First-principles data

Q: What does PBEsol, quasi-harmonic to first order give for LuMgCo2B8 (Amm2)?
A: The mean linear thermal expansion at 300 K by PBEsol is 7.0 10⁻⁶/K, the mean linear thermal expansion from 300 to 1000 K by PBEsol is 9.1 10⁻⁶/K, the mean Grüneisen parameter at 300 K by PBEsol is 1.41 and the thermal pressure coefficient at 300 K by PBEsol is 4.39 MPa/K.

Task: estimate the PBEsol, quasi-harmonic to first order result for ZrMgHo2As4 (#123).
Answer: mean linear thermal expansion at 300 K by PBEsol 11.3 10⁻⁶/K, mean linear thermal expansion from 300 to 1000 K by PBEsol 11.7 10⁻⁶/K, mean Grüneisen parameter at 300 K by PBEsol 1.61 and thermal pressure coefficient at 300 K by PBEsol 2.95 MPa/K

Task: estimate the PBEsol, quasi-harmonic to first order result for Tl3Ca (#221).
Answer: mean linear thermal expansion at 300 K by PBEsol 29.5 10⁻⁶/K and mean Grüneisen parameter at 300 K by PBEsol 2.20

Task: estimate the PBEsol, quasi-harmonic to first order result for CrB-type tantalum monoboride.
Answer: mean linear thermal expansion at 300 K by PBEsol 4.8 10⁻⁶/K, mean linear thermal expansion from 300 to 1000 K by PBEsol 5.9 10⁻⁶/K and mean Grüneisen parameter at 300 K by PBEsol 1.54

Q: What does PBEsol, quasi-harmonic to first order give for PbTl2Li3 (#164)?
A: The mean linear thermal expansion at 300 K by PBEsol is 34.6 10⁻⁶/K, the mean Grüneisen parameter at 300 K by PBEsol is 1.73 and the thermal pressure coefficient at 300 K by PBEsol is 3.27 MPa/K.

Q: What does PBEsol, quasi-harmonic to first order give for Heusler InCu2Dy?
A: The mean linear thermal expansion at 300 K by PBEsol is 16.1 10⁻⁶/K, the mean linear thermal expansion from 300 to 1000 K by PBEsol is 16.4 10⁻⁶/K, the mean Grüneisen parameter at 300 K by PBEsol is 2.02 and the thermal pressure coefficient at 300 K by PBEsol is 4.73 MPa/K.

Q: What does PBEsol, quasi-harmonic to first order give for B2 MgLa?
A: The mean linear thermal expansion at 300 K by PBEsol is 13.1 10⁻⁶/K, the mean linear thermal expansion from 300 to 1000 K by PBEsol is 14.1 10⁻⁶/K, the mean Grüneisen parameter at 300 K by PBEsol is 1.03 and the thermal pressure coefficient at 300 K by PBEsol is 1.40 MPa/K.

Q: What does PBEsol, quasi-harmonic to first order give for NiYN (#131)?
A: The mean linear thermal expansion at 300 K by PBEsol is 7.4 10⁻⁶/K, the mean linear thermal expansion from 300 to 1000 K by PBEsol is 8.4 10⁻⁶/K, the mean Grüneisen parameter at 300 K by PBEsol is 1.31 and the thermal pressure coefficient at 300 K by PBEsol is 3.34 MPa/K.

Task: estimate the PBEsol, quasi-harmonic to first order result for Zn3Cu (#62).
Answer: mean linear thermal expansion at 300 K by PBEsol 20.7 10⁻⁶/K, mean Grüneisen parameter at 300 K by PBEsol 2.22 and thermal pressure coefficient at 300 K by PBEsol 6.79 MPa/K

Task: estimate the PBEsol, quasi-harmonic to first order result for Sn7Ga (#215).
Answer: mean linear thermal expansion at 300 K by PBEsol 5.7 10⁻⁶/K, mean linear thermal expansion from 300 to 1000 K by PBEsol 6.2 10⁻⁶/K, mean Grüneisen parameter at 300 K by PBEsol 0.59 and thermal pressure coefficient at 300 K by PBEsol 0.72 MPa/K

Task: estimate the PBEsol, quasi-harmonic to first order result for Ga3Si5P2 (#166).
Answer: mean linear thermal expansion at 300 K by PBEsol 2.2 10⁻⁶/K, mean linear thermal expansion from 300 to 1000 K by PBEsol 3.1 10⁻⁶/K, mean Grüneisen parameter at 300 K by PBEsol 0.31 and thermal pressure coefficient at 300 K by PBEsol 0.54 MPa/K

Task: estimate the PBEsol, quasi-harmonic to first order result for HfZr2S (P-6m2).
Answer: mean linear thermal expansion at 300 K by PBEsol 8.4 10⁻⁶/K, mean linear thermal expansion from 300 to 1000 K by PBEsol 8.9 10⁻⁶/K and mean Grüneisen parameter at 300 K by PBEsol 1.54

Task: estimate the PBEsol, quasi-harmonic to first order result for LuLa3O (#221).
Answer: mean linear thermal expansion at 300 K by PBEsol 10.7 10⁻⁶/K, mean linear thermal expansion from 300 to 1000 K by PBEsol 11.5 10⁻⁶/K, mean Grüneisen parameter at 300 K by PBEsol 1.22 and thermal pressure coefficient at 300 K by PBEsol 1.88 MPa/K

Q: What does PBEsol, quasi-harmonic to first order give for Pt4BaSb12 (#204)?
A: The mean linear thermal expansion at 300 K by PBEsol is 8.2 10⁻⁶/K, the mean linear thermal expansion from 300 to 1000 K by PBEsol is 8.4 10⁻⁶/K, the mean Grüneisen parameter at 300 K by PBEsol is 1.28 and the thermal pressure coefficient at 300 K by PBEsol is 2.06 MPa/K.

Q: What does PBEsol, quasi-harmonic to first order give for Dy2MgSi2 (P4/mbm)?
A: The mean linear thermal expansion at 300 K by PBEsol is 10.3 10⁻⁶/K, the mean linear thermal expansion from 300 to 1000 K by PBEsol is 10.9 10⁻⁶/K, the mean Grüneisen parameter at 300 K by PBEsol is 1.40 and the thermal pressure coefficient at 300 K by PBEsol is 2.56 MPa/K.

Task: estimate the PBEsol, quasi-harmonic to first order result for alpha-LiAlO2 (R-3m).
Answer: mean linear thermal expansion at 300 K by PBEsol 13.1 10⁻⁶/K, mean linear thermal expansion from 300 to 1000 K by PBEsol 16.1 10⁻⁶/K, mean Grüneisen parameter at 300 K by PBEsol 1.49 and thermal pressure coefficient at 300 K by PBEsol 5.28 MPa/K
In experiments on LiAlO2 (phase not stated), the linear thermal expansion coefficient is 12 10⁻⁶/K.

Task: estimate the PBEsol, quasi-harmonic to first order result for MoLuC2 (#62).
Answer: mean linear thermal expansion at 300 K by PBEsol 5.9 10⁻⁶/K, mean linear thermal expansion from 300 to 1000 K by PBEsol 7.1 10⁻⁶/K, mean Grüneisen parameter at 300 K by PBEsol 1.45 and thermal pressure coefficient at 300 K by PBEsol 3.79 MPa/K

Task: estimate the PBEsol, quasi-harmonic to first order result for BiHgNa (#186).
Answer: mean linear thermal expansion at 300 K by PBEsol 23.8 10⁻⁶/K, mean Grüneisen parameter at 300 K by PBEsol 1.68 and thermal pressure coefficient at 300 K by PBEsol 2.47 MPa/K

Q: What does PBEsol, quasi-harmonic to first order give for Tl6CaSr (#123)?
A: The mean linear thermal expansion at 300 K by PBEsol is 30.9 10⁻⁶/K, the mean Grüneisen parameter at 300 K by PBEsol is 2.26 and the thermal pressure coefficient at 300 K by PBEsol is 3.35 MPa/K.

Task: estimate the PBEsol, quasi-harmonic to first order result for Hf4Zr4N (P-3m1).
Answer: mean linear thermal expansion at 300 K by PBEsol 7.1 10⁻⁶/K, mean linear thermal expansion from 300 to 1000 K by PBEsol 7.7 10⁻⁶/K and mean Grüneisen parameter at 300 K by PBEsol 1.27

Task: estimate the PBEsol, quasi-harmonic to first order result for CrTa2B2 (#127).
Answer: mean linear thermal expansion at 300 K by PBEsol 4.9 10⁻⁶/K, mean linear thermal expansion from 300 to 1000 K by PBEsol 6.0 10⁻⁶/K and mean Grüneisen parameter at 300 K by PBEsol 1.51

Q: What does PBEsol, quasi-harmonic to first order give for PbTb2C (#194)?
A: The mean linear thermal expansion at 300 K by PBEsol is 9.1 10⁻⁶/K, the mean linear thermal expansion from 300 to 1000 K by PBEsol is 9.5 10⁻⁶/K, the mean Grüneisen parameter at 300 K by PBEsol is 1.24 and the thermal pressure coefficient at 300 K by PBEsol is 2.11 MPa/K.

Q: What does PBEsol, quasi-harmonic to first order give for MoPt (Pmma)?
A: The mean linear thermal expansion at 300 K by PBEsol is 6.7 10⁻⁶/K, the mean linear thermal expansion from 300 to 1000 K by PBEsol is 7.0 10⁻⁶/K, the mean Grüneisen parameter at 300 K by PBEsol is 2.24 and the thermal pressure coefficient at 300 K by PBEsol is 6.00 MPa/K.

Task: estimate the PBEsol, quasi-harmonic to first order result for HgBaLi2Sb2 (#156).
Answer: mean linear thermal expansion at 300 K by PBEsol 21.1 10⁻⁶/K, mean Grüneisen parameter at 300 K by PBEsol 1.59 and thermal pressure coefficient at 300 K by PBEsol 2.40 MPa/K